DFT results

| compound | symmetry | system | theory | electronic density of states near the Fermi level (within about 0.2 eV) [states/eV per atom] |
|---|---|---|---|---|
| TiCuAl | P-6m2 | (11-20) surface plane, film thickness 8.4 Å | r²SCAN | 0.939 |